First-principles data

HfO2 (Pca21), C on O's site next to interstitial H, charge 0, spin 1/2, on the O site with 3 Hf at a mean 2.10 Å, about C1 symmetry by hybrid DFT (HSE06) (remark: this charge is never the stable one; the electron may be partly the host's own) → integrated spin density summed over all C sites 0.66 electrons, integrated spin density summed over all H sites 0.06 electrons, integrated spin density summed over all Hf sites 0.11 electrons, integrated spin density summed over all O sites 0.17 electrons
cubic diamond (C), Si-vacancy complex (Si_C–V_C), q = 0, S = 1, approximate D3d symmetry by PBEsol on HSE06 geometries → integrated spin density summed over all C sites 1.94 electrons, integrated spin density summed over all Si sites 0.06 electrons
4H-SiC (P63mc), Hg on Si's site, 4H polytype, charge +1, spin 3/2, on the hexagonal site of Si, about C3v symmetry by r2SCAN on HSE06 geometries → integrated spin density summed over all C sites 2.57 electrons, integrated spin density summed over all Hg sites 0.29 electrons, integrated spin density summed over all Si sites 0.14 electrons
monoclinic ZrO2, complex formed by a C substitutional on O and a Ge substitutional on Zr (C_O–Ge_Zr), q = +1, S = 1/2, 4-fold coordinated O site with a mean Zr–O distance of 2.21 Å, approximate C1 symmetry by r2SCAN on HSE06 geometries (remark: this charge is never the stable one) → integrated spin density summed over all C sites 0.72 electrons, integrated spin density summed over all Ge sites 0.01 electrons, integrated spin density summed over all O sites 0.22 electrons, integrated spin density summed over all Zr sites 0.05 electrons